Cr2SbBr2I in Pmm2, orthorhombic, 2D form, number of layers: 2
functional: r2SCAN
spin polarisation in the vicinity of the Fermi level: 85.33 %
max. atomic spin moment ms: 3.693 Bohr magnetons

Zn3SeTe2 in Cmc21, orthorhombic, neutral antisite Te on the Se sublattice (Te_Se), 24-atom supercell
functional: PBE
average displacement of first-nearest-neighbor atoms away from the defect site: 0.124 Å
displacement d_max of the most displaced host atom: 0.146 Å

ordered Ge0.375Si0.625 in R3m, rhombohedral, neutral vacancy on the Ge sublattice (V_Ge) (site 3 of 3), 32-atom supercell
functional: PW91
calculated energy of the lowest unoccupied state relative to the highest occupied state: 0.000 eV

CsAuO in Cmcm, (100) surface, 11.6 Å film
functional: PBE
electron affinity χ: 1.60 eV

YNiPt4 in Cmmm, orthorhombic
functional: PET-OMat-S (machine-learned potential)
formation energy per atom: -0.68 eV per atom

MgCd3Zn2S6 in P3m1, trigonal
functional: PBE
lattice constant a: 4.044 Å
unit-cell parameter c: 19.96 Å

MgCd2ZnSe4 in P1
functional: SCAN
calculated widest DOS gap near the Fermi level EF: 1.528 eV
calculated energy of the lowest unoccupied state relative to the highest occupied state: 1.528 eV

Si3As4 in P-43m, cubic, neutral vacancy on the Si sublattice (V_Si), supercell of 28 atoms, under silicon-rich conditions
functional: PET-OMAD-S (machine-learned potential)
E_form: 0.93 eV

L12 Pt3Ni in Pm-3m, cubic, neutral antisite Pt on the Ni sublattice (Pt_Ni), supercell of 32 atoms, under platinum-rich conditions
functional: PBE
E_form: 0.13 eV

alpha-Ge3N4, neutral vacancy on the N sublattice (V_N) (site 4 of 4), 28-atom supercell
functional: PBE
remark: doubtful
net magnetic moment of the simulation cell (spin only): 0.264 Bohr magnetons
max. atomic spin moment ms: 0.021 Bohr magnetons

ordered PtGe0.5Si0.5(010) slab in Pmc21, orthorhombic, 12.0-Å-thick slab
functional: r2SCAN
remark: doubtful: it includes the strain energy of another functional's geometry
E_surf: 1.82 J/m²

Al2In6Sb7As in Cm
functional: PBEsol
mixing energy relative to In8Sb7As and Al8Sb7As in the Fmm2 structure: 3.552 meV/atom